## A15 V3Ga (Pm-3n, No. 223), under biaxial strain of -3% in the (001) plane
PET-MAD-S 1.6 (machine-learned potential) results
lowest zone-centre optic mode frequency (negative when imaginary): 114.5 cm⁻¹

## Sc3Au2Pt (P4/mmm, No. 123)
HSE06 results
near-Fermi-level density of states (DOS, window half-width ≈ 0.2 eV): 0.442 states/eV per atom